DFT results

- gas-phase dissociative ionization e⁻ + AlCl2(StBu) → AlCl(StBu)⁺ (rearranged) + Cl + 2 e⁻: B2GP-PLYP-D3(BJ)//ωB97X-D3(BJ) (remark: not checked against measurements) thermochemical threshold energy at 0 K 11.58 eV
- the gas-phase ion-pair formation e⁻ + Mo(NCMe)2 → Mo(NCMe)⁻ + MeCN⁺ + e⁻, NCMe: acetonitrile: PBE0-D3(BJ)//ωB97X-D3(BJ) (remark: not checked against measurements; a ground state's spin is unsure) thermochemical threshold energy at 0 K 11.36 eV
- gas-phase dissociative electron attachment e⁻ + GaH(OMe)2 → GaH(OMe) + OCH3⁻: ωB97M-V//ωB97X-D3(BJ) (remark: not checked against measurements) thermochemical threshold energy at 0 K 2.34 eV
- dissociative attachment (e + Mn(OH) → OH⁻ + Mn, gas phase): CCSD(T)//ωB97X-D3(BJ) (remark: not checked against measurements) thermochemical threshold energy at 0 K 1.57 eV
- gas-phase dissociative ionization e⁻ + OtBu → tBu⁺ + O + 2 e⁻, parent molecule: tert-butoxyl radical: r2SCAN-D4//ωB97X-D3(BJ) (remark: not checked against measurements) thermochemical threshold energy at 0 K 10.68 eV
- the gas-phase dissociative ionization e⁻ + SnH3(NH2) → SnH3 + NH2⁺ + 2 e⁻: PBE0-D3(BJ)//ωB97X-D3(BJ) (remark: not checked against measurements) thermochemical threshold energy at 0 K 14.11 eV
- gas-phase reaction e + AsHI → AsH + I⁺ + 2e: ωB97M-V//ωB97X-D3(BJ) (remark: not checked against measurements) thermochemical threshold energy at 0 K 12.30 eV
- gas-phase dissociative electron attachment e⁻ + PHEt → PEt⁻ + H: B2GP-PLYP-D3(BJ)//ωB97X-D3(BJ) (remark: not checked against measurements) thermochemical threshold energy at 0 K 2.47 eV
- dissociative electron ionisation of isolated Fe(CO)2 (products: Fe(CO), CO⁺, 2 e⁻): PBE0-D3(BJ)//ωB97X-D3(BJ) (remark: not checked against measurements; a ground state's spin is unsure) thermochemical threshold energy at 0 K 15.42 eV
- the gas-phase dissociative electron attachment e⁻ + BH(OMe)2 → B(OMe)2 + H⁻: r2SCAN-D4//ωB97X-D3(BJ) (remark: not checked against measurements) thermochemical threshold energy at 0 K 3.65 eV
- gas-phase dissociative electron attachment e⁻ + SeCl(NMe2) → SeCl + NMe2⁻: ωB97M-V//ωB97X-D3(BJ) (remark: not checked against measurements) thermochemical threshold energy at 0 K 1.82 eV
- gas-phase dissociative ionization e⁻ + SnMe3(SMe) → SnMe2(SMe) + CH3⁺ + 2 e⁻: r2SCAN-D4//ωB97X-D3(BJ) (remark: not checked against measurements) thermochemical threshold energy at 0 K 12.72 eV
- the gas-phase dissociative ionization e⁻ + Ga(CH2Ph)Cl2 → Ga(CH2Ph)Cl⁺ + Cl + 2 e⁻: r2SCAN-D4//ωB97X-D3(BJ) (remark: not checked against measurements) thermochemical threshold energy at 0 K 11.07 eV
- gas-phase dissociative electron attachment e⁻ + WCl5(PMe3) → WCl4(PMe3) + Cl⁻: B2GP-PLYP-D3(BJ)//ωB97X-D3(BJ) (remark: not checked against measurements) thermochemical threshold energy at 0 K -0.71 eV
- the gas-phase dissociative electron attachment e⁻ + AlCp → Al + Cp⁻: PBE0-D3(BJ)//ωB97X-D3(BJ) (remark: not checked against measurements) thermochemical threshold energy at 0 K 2.24 eV
- the gas-phase dissociative electron attachment e⁻ + SnCl2(OtBu) → SnCl(OtBu) + Cl⁻: ωB97M-V//ωB97X-D3(BJ) (remark: not checked against measurements) thermochemical threshold energy at 0 K -1.73 eV
- gas-phase dissociative ionization e⁻ + HfCp2(NH2) → HfCp2⁺ + NH2 + 2 e⁻: PBE0-D3(BJ)//ωB97X-D3(BJ) (remark: not checked against measurements) thermochemical threshold energy at 0 K 9.74 eV
- I⁻ formation from gaseous YI2(OH) by electron-induced ion-pair dissociation, leaving YI(OH)⁺: B2GP-PLYP-D3(BJ)//ωB97X-D3(BJ) (remark: not checked against measurements) thermochemical threshold energy at 0 K 7.09 eV
- the gas-phase dissociative ionization e⁻ + Fe(OH)(Me-amd) → Fe(Me-amd)⁺ + OH + 2 e⁻, Me-amd: N,N'-dimethylacetamidinato: B2GP-PLYP-D3(BJ)//ωB97X-D3(BJ) (remark: not checked against measurements) thermochemical threshold energy at 0 K 10.58 eV
- the gas-phase dissociative electron attachment e⁻ + NbCl4 → NbCl3⁻ + Cl: ωB97M-V//ωB97X-D3(BJ) (remark: not checked against measurements) thermochemical threshold energy at 0 K 1.89 eV
- the gas-phase dissociative ionization e⁻ + GeMe3(NHMe) → GeMe3 + NHMe⁺ (rearranged) + 2 e⁻: r2SCAN-D4//ωB97X-D3(BJ) (remark: not checked against measurements) thermochemical threshold energy at 0 K 9.40 eV
- dissociative attachment (e + Ni(NH2) → NH2⁻ + Ni, gas phase): B2GP-PLYP-D3(BJ)//ωB97X-D3(BJ) (remark: not checked against measurements; the double hybrid and the other functionals disagree; spin-contaminated; an electronic state is unsure) thermochemical threshold energy at 0 K 1.13 eV
- electron-impact cracking of HfF2Cl2 gas to HfF2Cl⁺ + Cl + 2e⁻: r2SCAN-D4//ωB97X-D3(BJ) (remark: not checked against measurements) thermochemical threshold energy at 0 K 13.25 eV
- gas-phase negative ion formation via e⁻ + WOBr2 → WOBr⁻ + Br: CCSD(T)//ωB97X-D3(BJ) (remark: not checked against measurements; some of this molecule's thresholds have a large triples correction; a ground state's spin is unsure) thermochemical threshold energy at 0 K 2.05 eV
- gas-phase dissociative ionization e⁻ + n-C3F7I → n-C3F7 + I⁺ + 2 e⁻, parent molecule: heptafluoro-1-iodopropane: B2GP-PLYP-D3(BJ)//ωB97X-D3(BJ) (remark: this method's mean absolute error is over its lab check's limit) thermochemical threshold energy at 0 K 12.37 eV
- gas-phase reaction e + VO(NH2)3 → V(NH2)3 + O⁺ + 2e: PBE0-D3(BJ)//ωB97X-D3(BJ) (remark: not checked against measurements) thermochemical threshold energy at 0 K 19.82 eV
- gas-phase negative ion formation via e⁻ + WHCl3 → WHCl2⁻ + Cl: CCSD(T)//ωB97X-D3(BJ) (remark: not checked against measurements) thermochemical threshold energy at 0 K 2.41 eV
- the gas-phase dissociative ionization e⁻ + MgEt(OH) → MgEt + OH⁺ + 2 e⁻: B2GP-PLYP-D3(BJ)//ωB97X-D3(BJ) (remark: not checked against measurements) thermochemical threshold energy at 0 K 17.61 eV
- the gas-phase dissociative ionization e⁻ + WF2Cl → WFCl⁺ + F + 2 e⁻: r2SCAN-D4//ωB97X-D3(BJ) (remark: not checked against measurements) thermochemical threshold energy at 0 K 13.81 eV
- the gas-phase dissociative ionization e⁻ + AcOnBu → CH3CH2CH2CH2OCO⁺ + CH3 + 2 e⁻, parent molecule: butyl acetate: PBE0-D3(BJ)//ωB97X-D3(BJ) thermochemical threshold energy at 0 K 10.83 eV
- gas-phase negative ion formation via e⁻ + GeF2Br → GeF2⁻ + Br: CCSD(T)//ωB97X-D3(BJ) (remark: not checked against measurements) thermochemical threshold energy at 0 K 0.30 eV
- gas-phase ion-pair formation e⁻ + SiMe3(OCH2CF3) → SiMe2(OCH2CF3)⁺ (rearranged) + CH3⁻ + e⁻: B2GP-PLYP-D3(BJ)//ωB97X-D3(BJ) (remark: not checked against measurements) thermochemical threshold energy at 0 K 9.91 eV